Computed values

WSSe (#51), neutral vacancy on the Se sublattice (V_Se), 24-atom supercell, referenced to the pure elements by PET-OMat-S+D3(BJ) (machine-learned potential) → defect formation energy 3.2 eV
BaV2CoO8 (P-3), (10-10) surface, 8.9 Å film by LDA (remark: doubtful: the gap is so narrow that the bands may be crossed or inverted) → calculated band gap 0.0 eV
TiSnTaS₆ (#8) by r2SCAN → average DOS within approximately ±0.4 eV of the Fermi level 0.325 states/eV per atom
Rh₂AgGa₂ (#127), (1 0 0) surface plane, thickness t = 3.5 Å by r2SCAN+D3(BJ)-ATM → average DOS within approximately ±0.2 eV of the Fermi level 0.423 states/eV per atom
FeNiCu₂ (#99), (1 1 0) surface plane, thickness t = 5.3 Å by LDA (remark: doubtful: it includes the strain energy of another functional's geometry) → surface energy σ 2.7 J/m²
Mg2HgZn2Se5 (Cm), neutral Se vacancy (next to 3 Hg and 1 Mg), 30-atom cell by HSE06 → calculated width of the largest electronic gap close to E_F 1.793 eV, calculated ε(lowest unoccupied) − ε(highest occupied) 1.793 eV
SrVO₃ (#11), (0 1 0) surface plane, thickness t = 7.9 Å by HSEsol → maximum local spin moment 0.796 Bohr magnetons
ZrBrCl (#11), sheet, layer count 1 by rVV10 → hole effective mass m_h* harmonically averaged over directions 1.004 mₑ
HfCoSi (#62), substitutional Al impurity at the Co site (Al_Co), site fraction 1/8 by BEEF-vdW → average DOS within approximately ±0.4 eV of the Fermi level 0.663 states/eV per atom
LaPtPdAl₂ (#129), (1 0 0) surface plane, thickness t = 6.5 Å by HSE12s → calculated band gap 0.0 eV
LaZrPd2Sb2, (11-20) film, about 9 Å thick (on the ordered crystal's own axes), with Gd for the outermost La by HSE06 (remark: doubtful: the cells may be in different spin or electronic states, so their differences needn't come from the stated change) → work function φ 4.0 eV
Zn₂Ge₂P₃Sb (#5) by PBEsol → hole effective mass m_h* harmonically averaged over directions 0.153 mₑ, G_H 43.61 GPa, E_VRH 109.1 GPa, maximum phonon frequency at Γ (simulation cell) 366.2 cm-1, Voigt-Reuss-Hill Poisson ratio ν_VRH 0.251, longitudinal acoustic velocity (polycrystalline average) 5.269 km s⁻¹